DFT results

crystal	space group	functional	average distance from the Ga site to its 4 nearest neighbors [Å]
Ga8AsP3Sb4	C2	r²SCAN	2.521